Calculations on a two-dimensional structure of ZrSeTe (P3m1) (3-layer slab) with PBE yield a near-Fermi-level density of states (DOS, window half-width ≈ 0.2 eV) of 0.242 states/eV per atom.
Calculations on the (010) surface of Ni2GeSi (Pmc21) (5.6 Å film) with revPBE yield a near-Fermi-level density of states (DOS, window half-width ≈ 0.2 eV) of 0.652 states/eV per atom.
Calculations on a hcp cadmium metal(101̄1) slab (slab thickness = 14.3 Å) with LDA (remark: doubtful: the cells may differ in a second way, such as a distortion that only some of them made, so their differences needn't come from the stated change) yield a near-Fermi-level density of states (DOS, window half-width ≈ 0.2 eV) of 0.308 states/eV per atom.
With PBE, we obtain for PtZrSi₂ (Pmn2₁) a near-Fermi-level density of states (DOS, window half-width ≈ 0.2 eV) of 0.278 states/eV per atom, a modulus of rigidity (Hill average) of 50.39 GPa and an aggregate Young's modulus Y (VRH) of 136.7 GPa.
With LDA, we obtain for a NiTiGeSi(100) slab (Pmn2₁) (slab thickness = 7.6 Å) a near-Fermi-level density of states (DOS, window half-width ≈ 0.2 eV) of 0.500 states/eV per atom.
Calculations on an yttrium monophosphide(001) slab (Fm3̄m) (slab thickness = 5.6 Å) with PBEsol yield a near-Fermi-level density of states (DOS, window half-width ≈ 0.2 eV) of 0.043 states/eV per atom.
Calculations on a NiRuGe₄(112̄0) slab (R3̄m) (slab thickness = 4.1 Å) with r2SCAN yield a near-Fermi-level density of states (DOS, window half-width ≈ 0.2 eV) of 0.427 states/eV per atom.
With WC, we obtain for a B1 hafnium monocarbide(110) slab (slab thickness = 8.2 Å) a near-Fermi-level density of states (DOS, window half-width ≈ 0.2 eV) of 0.432 states/eV per atom.
With PBE, we obtain for a Pb₂CdHg₂Ni(112̄0) slab (R3̄m) (slab thickness = 9.3 Å) a near-Fermi-level density of states (DOS, window half-width ≈ 0.2 eV) of 0.515 states/eV per atom.
Calculations on a body-centered cubic niobium metal(110) slab (slab thickness = 14.0 Å) with PBEsol yield a near-Fermi-level density of states (DOS, window half-width ≈ 0.2 eV) of 1.424 states/eV per atom.
Calculations on the (10-10) surface of CoFe (R-3m) (3.6 Å film) with PBE yield a near-Fermi-level density of states (DOS, window half-width ≈ 0.2 eV) of 1.144 states/eV per atom, a spin polarisation in the vicinity of the Fermi level of -69.54 % and a maximum spin magnetic moment on a single atom of 2.916 μ_B.
Calculations on a WTaC(112̄0) slab (P3m1) (slab thickness = 4.6 Å) with PBE yield a near-Fermi-level density of states (DOS, window half-width ≈ 0.2 eV) of 0.799 states/eV per atom.
Calculations on a D019 Co₃Mo(0001) slab (slab thickness = 8.2 Å) with r2SCAN (remark: doubtful) yield a near-Fermi-level density of states (DOS, window half-width ≈ 0.2 eV) of 0.957 states/eV per atom, a spin polarisation in the vicinity of the Fermi level of -24.21 % and a maximum spin magnetic moment on a single atom of 1.215 μ_B.
Calculations on a CuAl₂(010) slab (Cmcm) (slab thickness = 11.7 Å) with PBEsol (remark: doubtful) yield a near-Fermi-level density of states (DOS, window half-width ≈ 0.2 eV) of 0.385 states/eV per atom.
Calculations on a Pd₂GeSi(010) slab (Pmc2₁) (slab thickness = 18.8 Å) with optB86b-vdW yield a near-Fermi-level density of states (DOS, window half-width ≈ 0.2 eV) of 0.398 states/eV per atom.
Calculations on a TiGeSi(110) slab (F222) (slab thickness = 6.3 Å) with PBE yield a near-Fermi-level density of states (DOS, window half-width ≈ 0.2 eV) of 0.463 states/eV per atom.
Calculations on a (010) thin film of cobalt ditelluride (~9 Å thick) with PBE yield a near-Fermi-level density of states (DOS, window half-width ≈ 0.2 eV) of 0.755 states/eV per atom, a spin polarisation in the vicinity of the Fermi level of -3.21 % and a maximum spin magnetic moment on a single atom of 0.065 μ_B.
Calculations on a MoTaC₂(100) slab (Imm2) (slab thickness = 4.4 Å) with r2SCAN yield a near-Fermi-level density of states (DOS, window half-width ≈ 0.2 eV) of 0.635 states/eV per atom.
With PBEsol, we obtain for the (010) surface of MnP-type CrP (Pnma) (7.5 Å film) (remark: doubtful) a near-Fermi-level density of states (DOS, window half-width ≈ 0.2 eV) of 1.020 states/eV per atom.
Calculations on Ni2B (I4/mcm) with WC yield a near-Fermi-level density of states (DOS, window half-width ≈ 0.2 eV) of 0.603 states/eV per atom.
Calculations on L11 CuPt with vdW-DF-C09 yield a near-Fermi-level density of states (DOS, window half-width ≈ 0.2 eV) of 0.427 states/eV per atom and a mean Fermi velocity ⟨vF⟩ of 7.462 10⁵ m/s.
Calculations on a Nb₂AsP(010) slab (Imm2) (slab thickness = 5.1 Å) with PBEsol yield a near-Fermi-level density of states (DOS, window half-width ≈ 0.2 eV) of 0.909 states/eV per atom.
With LDA, we obtain for a sheet of FeCoSeTe (Pmm2) (3 layers) (remark: doubtful) a near-Fermi-level density of states (DOS, window half-width ≈ 0.2 eV) of 0.548 states/eV per atom.
Calculations on a MoWSi₄(100) slab (C2/m) (slab thickness = 12.2 Å) with PBE yield a near-Fermi-level density of states (DOS, window half-width ≈ 0.2 eV) of 0.458 states/eV per atom.
Calculations on NiCoB (Ima2) with PBEsol yield a near-Fermi-level density of states (DOS, window half-width ≈ 0.2 eV) of 1.051 states/eV per atom, a spin polarisation in the vicinity of the Fermi level of -27.56 % and a maximum spin magnetic moment on a single atom of 0.280 μ_B.
Calculations on a Sn₄CuPd₃(101̄0) slab (P3̄m1) (slab thickness = 7.1 Å) with PBE (remark: doubtful) yield a near-Fermi-level density of states (DOS, window half-width ≈ 0.2 eV) of 0.501 states/eV per atom.
With PBE, we obtain for TiAl2 (Cmmm) a near-Fermi-level density of states (DOS, window half-width ≈ 0.2 eV) of 0.425 states/eV per atom.
With r2SCAN, we obtain for CoMoSi (F4̄3m) a near-Fermi-level density of states (DOS, window half-width ≈ 0.2 eV) of 1.033 states/eV per atom, a mean Fermi velocity ⟨vF⟩ of 1.917 10⁵ m/s, a spin polarisation in the vicinity of the Fermi level of 86.72 % and a maximum spin magnetic moment on a single atom of 0.505 μ_B.
Calculations on a Ti₃CN₂(101̄0) slab (P3̄m1) (slab thickness = 7.9 Å) with PBE yield a near-Fermi-level density of states (DOS, window half-width ≈ 0.2 eV) of 0.416 states/eV per atom.
Calculations on PtZnAs₂ (R3m) with PBE yield a near-Fermi-level density of states (DOS, window half-width ≈ 0.2 eV) of 0.489 states/eV per atom and a mean Fermi velocity ⟨vF⟩ of 6.050 10⁵ m/s.
Calculations on the (11-20) surface of Co2PtNi2 (R3m) (5.1 Å film) with r2SCAN yield a near-Fermi-level density of states (DOS, window half-width ≈ 0.2 eV) of 0.850 states/eV per atom, a spin polarisation in the vicinity of the Fermi level of -53.74 % and a maximum spin magnetic moment on a single atom of 2.125 μ_B.
Calculations on a Ti₂OS₂(112̄0) slab (P6̄m2) (slab thickness = 10.0 Å) with PBEsol yield a near-Fermi-level density of states (DOS, window half-width ≈ 0.2 eV) of 0.320 states/eV per atom.